hybrid DFT (HSE06) run on Ru2NiAl3 (P-3m1, trigonal), under biaxial strain of +1.5% in the (0001) plane finished: calculated bandgap = 0.0 eV
DFT-LDA run on AgRu2 (I4/mcm, tetragonal) finished: average volume per atom = 15 Å³ per atom